Mg₄Ta₂O₉(0001) (P-3c1)/MoSe₂(0001) (P6₃/mmc) heterostructure by r2SCAN+rVV10 with HSE06 band edges => valence-band offset (Mg₄Ta₂O₉ minus MoSe₂) -0.744 eV, conduction-band offset (Mg₄Ta₂O₉ minus MoSe₂) 3.74 eV
P21/c HfO2(11-1) on P2/c GdTaO4(11-1) by r2SCAN+rVV10 with HSE06 band edges (remark: 4f levels left out) => valence-band offset (HfO₂ minus GdTaO₄) 0.568 eV, conduction-band offset (HfO₂ minus GdTaO₄) 0.630 eV
BN(0001) (P6₃/mmc)/CdCl₂(0001) (R-3m) heterostructure by r2SCAN+rVV10 with HSE06 band edges => valence-band offset (BN minus CdCl₂) 2.05 eV, conduction-band offset (BN minus CdCl₂) 2.71 eV
GaAs(110) (F-43m)/CdSnP₂(110) (I-42d) heterostructure by r2SCAN+rVV10 with HSE06 band edges => valence-band offset (GaAs minus CdSnP₂) 0.350 eV, conduction-band offset (GaAs minus CdSnP₂) 0.457 eV
GeSe(100) (Pnma)/Li₃Sb(110) (Fm-3m) heterostructure by r2SCAN+rVV10 with HSE06 band edges => valence-band offset (GeSe minus Li₃Sb) -0.586 eV, conduction-band offset (GeSe minus Li₃Sb) -0.283 eV
Xe(110) (Fm-3m)/NbRuSb(110) (F-43m) heterostructure by r2SCAN+rVV10 with HSE06 band edges => valence-band offset (Xe minus NbRuSb) -4.37 eV, conduction-band offset (Xe minus NbRuSb) 1.60 eV
F-43m AlSb(110) on P-4m2 InGaSb2(112) [zincblende (110)] by r2SCAN+rVV10 with HSE06 band edges => valence-band offset (AlSb minus InGaSb₂) -0.621 eV, conduction-band offset (AlSb minus InGaSb₂) 0.821 eV
Sc₂Se₃(001) (Fddd)/CdTe(110) (F-43m) heterostructure by r2SCAN+rVV10 with HSE06 band edges => valence-band offset (Sc₂Se₃ minus CdTe) -0.0151 eV, conduction-band offset (Sc₂Se₃ minus CdTe) -0.0573 eV